r2SCAN+rVV10 predicts that the band of the Si-O stretch of OH bonded to Si (mixed with the motion of the slab's own bonds; bend of CH bonded to two C and Ir; one mode per cell) at the reacting site after the step O-H* + Ir(MeCp)(chd) → O-Ir(chd)* + MeCpH (chd = 1,3-cyclohexadiene) on alpha-cristobalite SiO<sub>2</sub> (101) surface carrying 4.9 × 10¹⁴ single silanols/cm² (cell area 1.6 nm²) (remark: such values missed their lab check in r2SCAN+rVV10; the product may have lower forms) has a harmonic vibrational frequency of 975 1/cm.
r2SCAN on r2SCAN+rVV10 geometries gives an O atom (in MoO2; bonded to Mo, and to Hf of the surface) of the adsorbed product of the step O-H* + O-MoO2Cl* → (O)2MoO2* + HCl (earlier: MoO2Cl2 binds at O-H and loses Cl as HCl) on monoclinic HfO<sub>2</sub>(001) hydroxylated to 7.6 bridged OH groups/nm² (coverage = 0.95/nm2) (remark: the product may have lower forms) a Bader effective charge of oxygen in the ground state of -1.01 e, a Bader atomic charge q(O) in the core-hole final state, hole charge counted of -0.66 e and a screening electrons gained by the adsorbate with the core hole (Bader count, which overstates charge transfer) of 0.46.
r2SCAN meta-GGA gives a Ga atom (bonded to 4 O; 3.21 Å from the defect) at an O vacancy holding one H (charge -1; as H on metal; the missing O was bonded to 4 Zn; nearest metals Zn at 1.6 Å, Zn at 1.8 Å, Zn at 2.1 Å, Zn at 2.3 Å and Zn at 3.1 Å) in amorphous gallium zinc oxide with an atomic Ga:Zn ratio of 1:5 (remark: not checked against measurements; a learned potential made the glass; it may ionize in a larger cell; metals trap two of the electrons, and in HSE06 such forms are almost never as stable as charge +1; without the cell's charged background, about 0.2 eV higher per unit of positive charge; with the core hole its sign may differ) an initial-state ΔBE(Ga 1s) vs. the Ga mean in the defect-free film of -0.27 eV and a Ga 1s binding energy shift in the initial-state approximation, relative to the same atom without the defect of 0.23 eV.
r2SCAN meta-GGA predicts that a Si<sub>Al</sub>-N<sub>i</sub> pair in wurtzite AlN [P6<sub>3</sub>mc] (charge +1, Cs symmetry, atom: the defect's N, with 1 N, 1 Si and 3 Al as neighbours) has an on-site force constant along the stiffest axis (all other atoms fixed) of 61.4 eV/Å², an on-site force constant along the intermediate principal axis (all other atoms fixed) of 20.4 eV/Å² and an on-site force constant along the softest direction (all other atoms fixed) of 5.02 eV/Å².
r2SCAN meta-GGA gives a regular bond between Si and O near the interface of amorphous SiO<sub>2</sub> on β-phase Ga<sub>2</sub>O<sub>3</sub>(-201) (1.7 Å into the amorphous SiO2 from interface 1, total charge 0, reaction: Si-O + HF → Si-F + H-O) (remark: one path at one site in one model; the bonds that change differ from those named; an end point may not be fully relaxed; not checked against measurements) a final-state energy, E<sub>FS</sub>, with the bare neutral site and HF in the gas phase as the energy zero of -1.14 eV.
r2SCAN+rVV10 predicts that a ferroelectric Pca2_1 ZrO<sub>2</sub>(001) film sandwiched between W(110) electrodes under short-circuit conditions (8 cation planes thick, bcc W strained to fit the film, abrupt single-domain model, polarization counted from cubic fluorite, with 1/2 N added for each outermost cation at its top interface, polarized toward the top interface) (remark: the same calculation in HSE06 missed its lab check) has an electron injection barrier at the electrode from which the polarization points away of 1.54 eV, a conduction-band offset from the electrode Fermi level (P toward the interface) of 1.46 eV, a Schottky barrier for holes Φ<sub>Bp</sub> (P away from the contact) of 2.89 eV and a hole injection barrier at the electrode to which the polarization points of 2.96 eV.
HSE06 hybrid DFT gives C on Si's site with added H near the interface of nitrided SiO2 on the polar faces of 4H-SiC (3.2 Å deep on the 4H-SiC side of interface 1, nitrided SiO<sub>2</sub>/Si-face 4H-SiC(0001)) (remark: one site in one model; the passivant doesn't stay bonded at the defect; this method missed its lab check) a Fermi contact term of the C-13 hyperfine interaction on the highest-spin-density atom, charge state 0 of 147.0 MHz.
r2SCAN meta-GGA gives Ni-site Si in amorphous Ni<sub>50</sub>Ta<sub>50</sub> (average over sites) (remark: not checked against measurements; a learned potential made the glass; only 2 sites gave a value; sites were chosen for an easy hop of the host's atom) an impurity–vacancy binding energy with a neighboring V_Ni (positive values mean attraction) of -0.07 eV and an activation barrier for a jump into an adjacent vacant Ni site of 1.46 eV.